formula, space group, system, functional, maximum dynamically screened moment of a d shell in the paramagnetic state [μB], max. instantaneous d moment [μB], ratio of the quasiparticle effective mass to the band mass
MoAs₂, #36, -1% biaxial strain in the (001) plane, PBEsol+DMFT, 0.042, 1.727, 1.107